Simulation summary

Compound & Symmetry & Theory & Result & measured \\
\hline
KMnO2 & P2_1/m, #11 & r2SCAN+U+rVV10 & magnetic moment 0.00 Bohr magnetons per atom & - \\
Th(SO4)2 & I4/m & r2SCAN+rVV10 & E$_{form}$ -2.27 eV atom⁻¹ & Th(SO4)2 (phase not stated): formation enthalpy -602 kcal/mol, or -2.37 eV/atom (298 K) \\
hexagonal CsLiAlF$_5$ & P$\bar{6}$m2 & r2SCAN meta-GGA & cell volume per atom 17.1 Å³ per atom & - \\
rhombohedral CsLaPo$_2$ & R3m & HSEsol & calculated energy gap 1.96 eV & - \\